{"formula": "β-Si3N4(0001) with 6.0 NH2 and 6.0 NH per nm²", "case": "band of the Si-N stretch of NH bonded to Hf and Si (one mode per cell) at the reacting site after the step N-H* + Hf(NEtMe)4 → N-Hf(NEtMe)3* + HNEtMe, 1.5 nm² cell", "xc": "PBEsol", "remark": "not checked against measurements; the product may have lower forms; rough, from few k-points", "in-plane IR intensity per cell (x + y) [km/mol]": 110}
{"formula": "α-In2Se3-type monolayer of AlGaS2Se with S-Al-Se-Ga-S stacking from the bottom", "case": "polar start, lower cation fourfold and upper cation sixfold coordinated, relaxed", "xc": "r2SCAN+rVV10", "remark": "not checked against measurements; another form is lower than the polar one", "distance between the top and bottom atomic planes [Å]": 6.05, "signed height of the middle anion over the average metal z [Å]": 0.314, "out-of-plane 2D polarization (positive upward) [pC/m]": -15.37, "electrostatic potential offset of the upper vacuum from the lower vacuum [V]": -1.736}
{"formula": "the aqueous cleavage of the Si-Si bond of SiH(OH)-SiH2 in the ring SiH(OH)(SiH2)5 (a cluster model of amorphous silicon) by HF", "case": "3 further explicit waters, etchant at 1 mol/L, associative path", "xc": "B3LYP-D4/C-PCM", "remark": "this method missed its lab check", "increase in Gibbs energy at 25 °C across the pair of points setting the barrier in ωB97M-V [kJ/mol]": 97.4}
{"formula": "amorphous In-Ga-Zn oxide (In:Ga:Zn = 2:1:2)", "case": "O atom (bonded to 3 In and 1 Zn; 3.55 Å from the defect) at an O vacancy (charge 0; the missing O was bonded to 3 In and 1 Zn; nearest metals In at 1.7 Å, Zn at 1.8 Å, In at 2.1 Å, In at 2.6 Å and Zn at 3.5 Å)", "xc": "LAK on r2SCAN geometries", "remark": "such values missed their lab check; a learned potential made the glass", "NQCC C_Q for ¹⁷O [MHz]": -1.75}